PBEsol predicts that In5AlP2As4 [Cm, monoclinic] (remark: doubtful: it includes the strain energy of another functional's geometry) has a formation energy per atom of -0.23 eV/atom.

PBEsol predicts that MnAuP [P-62m, hexagonal] has a formation energy per atom of 0.13 eV/atom.

PET-OMAD-S (machine-learned potential) gives SrCaZrTiO6 [P-42c, tetragonal] (-1% uniaxial strain along [001]) an elastic strain energy of 1.212 meV/atom and a uniaxial stress σ (positive in tension) of -3.171 GPa.

WC predicts that LuYNi4Si4 [C2/m, monoclinic] has a theoretical E_gap of 0.00 eV.